Simulation summary

crystal, space group, functional, remark, result
Ag₂SSe₂Sn, No. 36, DFT (r2SCAN), doubtful: the gap is so narrow that the bands may be inverted, conduction-band effective mass 0.07 m₀
Ba₄O₅Zn, No. 79, rigid-ion Morse (force field), doubtful: it relaxed to a cell whose proportions differ from the given one's by over 8%, V/N 18.6 Å³/atom